Calculated properties

The point defect Y_La in hexagonal La2O3 [P-3m1] (charge -1, spin 1/2, about Cs symmetry, nucleus: La with 7 O at 2.37 to 2.86 Å, with the most spin) was studied in HSE06 (remark: hardly checked against measurements for such a metal; the defect's images may have set the spin's place; the orbital term is left out, and may be large; the isotropic part lacks core polarization), where its ¹³⁹La isotropic hyperfine coupling constant equals -9.14 MHz and its ¹³⁹La dipolar hyperfine term A_dip (A∥ = A_iso + 2A_dip) equals 4.93 MHz.